First-principles data

formula	space group	theory	shear modulus (Hill average) [GPa]	Young's modulus (Hill average) [GPa]	elastic constant C11 [GPa]	elastic constant C12 [GPa]	elastic constant C13 [GPa]	elastic constant C33 [GPa]
Ca₄CCl₄	No. 139	PET-OMAD-S (machine-learned potential)	28.15	71.24	100.6	14.72	40.23	65.30